{"compound": "Hg1 S4 Te2 Zn5", "space_group": "R3, No. 146", "system": "shear strain of +1.5% between the [11-20] and [0001] directions", "method": "GLLB-SC", "theoretical smallest direct gap [eV]": 1.274}
{"compound": "Ba1 Ga3 In1", "space_group": "I-4m2, No. 119", "method": "PBEsol", "theoretical band gap [eV]": 0.0}